Calculated properties

## TiOBr [Pmmn, no. 59]
optB88-vdW results
energy of formation: -2.31 eV per atom